Simulation summary

crystal & symmetry & case & method & remark & result \\
\hline
YSc2S4 & Cmcm, #63 & - & r2SCAN meta-GGA & - & cell volume per atom 20 Å³/atom \\
LuTiO3I & C2/m, #12 & - & r2SCAN+rVV10 & - & calculated minimum direct band gap 2.03 eV; calculated E_gap with SO coupling 1.83 eV \\
SnF4 & Cmmm, #65 & - & r2SCAN+rVV10 & - & B/G 1.48; speed of sound (longitudinal) 3.88 km/s; S-wave velocity V_S 2.31 km/s; Debye sound velocity v_D 2.56 km/s; Debye temperature 328 K; minimum lattice thermal conductivity 0.87 W m-1 K-1 \\
MnCu3 & I4/mmm, #139 & - & r2SCAN meta-GGA & - & shear modulus G 57.4 GPa; Young modulus 151 GPa; lateral contraction ratio ν 0.32; mass per unit volume 8.32 g/cm3; bulk modulus 140 GPa; universal anisotropic index 2.0 \\
Ru2OF5 & P3121, #152 & - & r2SCAN meta-GGA & - & electron band mass 11.00 m_0 \\
Y2Mg3Ni2 & Cmmm & - & r2SCAN meta-GGA & - & B_0 56 GPa \\
Nb2Pd4Au3 & C2/m, #12 & - & r2SCAN meta-GGA & - & density of states at the Fermi energy including spin-orbit interaction 0.34 per eV per atom \\
VCrCo6 & P-6m2, #187 & - & r2SCAN meta-GGA & metallic, and in good metals electrons carry most of the heat & B/G 1.52; speed of sound (longitudinal) 6.26 km/s; S-wave velocity V_S 3.70 km/s; Debye sound velocity v_D 4.10 km/s; Debye temperature 550 K; minimum lattice thermal conductivity 1.5 W m-1 K-1 \\
CsCo2MnBr8 & R-3, #148 & - & r2SCAN+U+rVV10 & - & minimum cobalt–bromine bond distance d_min 2.36 Å; minimum manganese–bromine bond distance d_min 2.63 Å; minimum cesium–bromine bond distance d_min 3.80 Å \\
V5Zn & C2/m, #12 & - & r2SCAN meta-GGA & - & net spin moment 0.0 Bohr magnetons per atom \\
Y12Fe6Bi & Im-3, #204 & - & r2SCAN meta-GGA & - & magnitude of the Fe spin magnetic moment with spin-orbit coupling 2.21 μ_B; total spin magnetic moment with spin-orbit coupling 8.95 μB per formula unit \\
KSn3Cl7 & C2/m, #12 & - & r2SCAN+rVV10 & - & cell volume per atom 28 Å³/atom \\
Ca2Mg12Ga7 & P-3, #147 & - & r2SCAN meta-GGA & - & minimum magnesium–gallium bond distance d_min 2.76 Å; minimum calcium–gallium bond distance d_min 3.20 Å \\
La2Rh4Ge3Sb & P-4m2, #115 & Sb-121 Mossbauer data & r2SCAN meta-GGA & - & antimony isomer shift referenced to InSb 1.75 mm/s; nuclear quadrupole coupling constant of antimony 7.36 mm/s; zz component of the Sb electric-field-gradient tensor in its principal axis system -16.8 ×10²¹ V/m²; asymmetry parameter η of the Sb EFG tensor 0.00 \\
NaYTeS & R3m, #160 & - & r2SCAN+rVV10 & - & VBM-referenced center of mass of the occupied S 3p partial DOS -2.92 eV \\
Mg3Ru2IrSn3 & P-62m, #189 & - & r2SCAN meta-GGA & - & D(E_F) 0.44 per eV per atom \\